- Rh2PtIn (I-4m2): r2SCAN meta-GGA ΔEf -0.28 eV per atom